{"formula": "a-Si–La–O–N (23.9 at.% Si, 14 at.% La, 48.4 at.% O and 13.7 at.% N)", "xc": "r2SCAN+rVV10", "remark": "a learned potential made the glass", "mean Born charge (La) [e]": 4.03, "mean Born charge (N) [e]": -2.41, "mean Born charge (O) [e]": -2.08, "mean Born charge (Si) [e]": 3.20}
{"formula": "a-Zr–La–Hf–O–N (14.3 at.% Zr, 13.9 at.% La, 10.5 at.% Hf, 42.9 at.% O and 18.4 at.% N)", "xc": "r2SCAN+rVV10", "remark": "a learned potential made the glass", "mean Born charge (Hf) [e]": 4.66, "mean Born charge (La) [e]": 4.24, "mean Born charge (N) [e]": -3.25, "mean Born charge (O) [e]": -2.71, "mean Born charge (Zr) [e]": 4.74}
{"formula": "amorphous Si45As25Se30", "xc": "r2SCAN+rVV10", "remark": "a learned potential made the glass", "mean Born charge (As) [e]": -0.65, "mean Born charge (Se) [e]": -1.45, "mean Born charge (Si) [e]": 1.32}
{"formula": "a-Zn25.9Sn9.9In7.3O56.8", "xc": "r2SCAN+rVV10", "remark": "a learned potential made the glass", "mean Born charge (In) [e]": 3.23, "mean Born charge (O) [e]": -2.09, "mean Born charge (Sn) [e]": 3.92, "mean Born charge (Zn) [e]": 2.15}
{"formula": "a-GeSbTeSe (atomic ratio Ge:Sb:Te:Se = 8:27:8:57)", "xc": "r2SCAN+rVV10", "remark": "a learned potential made the glass", "mean Born charge (Ge) [e]": 2.60, "mean Born charge (Sb) [e]": 3.14, "mean Born charge (Se) [e]": -1.84, "mean Born charge (Te) [e]": -0.06}
{"formula": "amorphous Al56Ti29Sc15 oxide", "xc": "r2SCAN+rVV10", "remark": "a learned potential made the glass", "mean Born charge (Al) [e]": 3.01, "mean Born charge (O) [e]": -2.15, "mean Born charge (Sc) [e]": 3.74, "mean Born charge (Ti) [e]": 4.44}
{"formula": "a-In18Ga11.5Sn8.8O61.8", "xc": "r2SCAN+rVV10", "remark": "a learned potential made the glass", "mean Born charge (Ga) [e]": 2.99, "mean Born charge (In) [e]": 3.31, "mean Born charge (O) [e]": -2.09, "mean Born charge (Sn) [e]": 4.02}
{"formula": "a-Si–B–Zr–O–N (27.9 at.% Si, 11.1 at.% B, 2 at.% Zr, 24.2 at.% O and 34.8 at.% N)", "xc": "r2SCAN+rVV10", "remark": "a learned potential made the glass", "mean Born charge (B) [e]": 2.12, "mean Born charge (N) [e]": -2.24, "mean Born charge (O) [e]": -1.92, "mean Born charge (Si) [e]": 3.31, "mean Born charge (Zr) [e]": 4.49}